Calculated properties

Task: estimate the rev-vdW-DF2 result for solid In(C15H27P2) (C15H27P2 has SMILES CC(C)(C)c1pc(C(C)(C)C)c(C(C)(C)C)[p-]1) (disordered molecular crystal modeled as ordered, space group P-1, 2 formula units in the primitive cell).
Answer: mass density 1.520 g cm⁻³